Computed values

We ran r2SCAN+rVV10 on CuAlS2(110) [I-42d] grown on GaP(110) [F-43m] and found that its work of separation is 1.65 J/m², its shortest distance across is 2.23 Å and its interface dipole is 0.137 eV.